First-principles data

## wurtz-stannite MnCu₂SiS₄
TASK results
net magnetization: 0.6 μB per atom

## rhombohedral LaFeO₃
LDA+U results
net magnetization: 1.0 μB per atom
experiment: LaFeO3 (orthorhombic perovskite, Pnma): saturation moment per atom 0.0088 μB (single crystal, in a saturating field, weak ferromagnetic moment of canted antiferromagnet)

## Cu1 O6 V2 (P-1, No. 2)
SCAN+rVV10 results
net magnetization: 0.1 μB per atom

## MoNiCuAl (F-43m), on the lattice of TiNiCuAl
HLE17 results
net magnetization: 0.5 μB per atom

## Al1 Ca1 Dy1 Ir2 (C2, No. 5)
r2SCAN results
net magnetization: 1.0 μB per atom

## Mg2Sc2MoWO8 (C2/m), +1.5% uniaxial strain along [010]
optB86b-vdW results
remark: not the ground state
net magnetization: 0.0 μB per atom

## Ca1 Mn2 Sb2 (P2₁/m, No. 11), constrained to the CaMn₂Bi₂ lattice
MS0 results
net magnetization: 1.5 μB per atom

## Ni1 Pd1 (R-3m, No. 166)
HSE06 results
net magnetization: 0.6 μB per atom